First-principles data

We ran r2SCAN+rVV10 on rev-vdW-DF2 geometries on an ordered monolayer of the phosphonic acid C8H19O3P (R-PO(OH)2 → RPO3H* + H*, R = octyl, H* on a surface anion) on bare (101)-oriented anatase TiO2 substrate (packing density 3.45 molecules/nm², 2 per supercell) (remark: this kind of calculation missed its lab check; such changes were mostly too negative) and found that its work function shift ΔΦ on coating (vacuum-level step, excluding band bending) is -1.36 eV.
We ran optB88-vdW on rev-vdW-DF2 geometries on an ordered monolayer of the alkyne C20H38 (R-C≡CH → RCC* + ½ H2, R = octadecyl) on bare Au(111) substrate (packing density 5.49 molecules/nm², 2 per supercell) (remark: this kind of calculation missed its lab check; such changes were mostly too negative; noisy by about 0.05 eV; without the herringbone reconstruction) and found that its coating-induced work function change is -2.17 eV.
When an ordered monolayer of the phosphonic acid C10H6F17O3P (R-PO(OH)2 → RPO3H* + H*, R = 1H,1H,2H,2H-perfluorodecyl, H* on a surface anion) on clean α-Al2O3(0001) surface (packing density 3.41 molecules/nm², 2 per supercell) is calculated with rev-vdW-DF2 (remark: this kind of calculation missed its lab check; such changes were mostly too negative; protons moved, so the layer isn't quite the equation's product; includes a rearrangement of the surface), the work function shift ΔΦ on coating (vacuum-level step, excluding band bending) is 1.47 eV.
We ran r2SCAN+rVV10 on rev-vdW-DF2 geometries on an ordered monolayer of the phosphonic acid C8H19O3P (R-PO(OH)2 → RPO3* + H2, R = octyl) on bare Cu(111) substrate (packing density 4.55 molecules/nm², 1 per supercell) (remark: this kind of calculation missed its lab check; such changes were mostly too negative) and found that its coating-induced work function change is -1.18 eV.
When an ordered monolayer of the carboxylic acid C13H26O2 (R-COOH → RCOO* + ½ H2, R = dodecyl) on bare Mo(110) substrate (packing density 3.58 molecules/nm², 1 per supercell) is calculated with rev-vdW-DF2 (remark: this kind of calculation missed its lab check; such changes were mostly too negative; a carboxylate has bent over, and binds through its carbon too), the coating-induced work function change is -0.93 eV.
When an ordered monolayer of the carboxylic acid C13H26O2 (R-COOH → RCOO* + ½ H2, R = dodecyl) on bare W(110) substrate (packing density 3.54 molecules/nm², 1 per supercell) is calculated with optB88-vdW on rev-vdW-DF2 geometries (remark: this kind of calculation missed its lab check; such changes were mostly too negative; noisy by about 0.05 eV; a carboxylate has bent over, and binds through its carbon too; a packing with broken molecules is lower, so the layer may not last), the coating-induced work function change is -1.00 eV.
We ran r2SCAN+rVV10 on rev-vdW-DF2 geometries on an ordered monolayer of the alkyne C20H38 (R-C≡CH → RCC* + ½ H2, R = octadecyl) on bare Ru(0001) substrate (packing density 5.29 molecules/nm², 1 per supercell) (remark: this kind of calculation missed its lab check; such changes were mostly too negative) and found that its coating-induced work function change is -1.51 eV.
When an ordered monolayer of the thiol C7H8S (R-SH → RS* + H*, R = benzyl, H* on a surface anion) on clean Cu2O(111) surface (packing density 3.23 molecules/nm², 1 per supercell) is calculated with rev-vdW-DF2 (remark: this kind of calculation missed its lab check; such changes were mostly too negative; a non-stoichiometric surface may be more stable; includes a rearrangement of the surface), the work function shift ΔΦ on coating (vacuum-level step, excluding band bending) is -1.24 eV.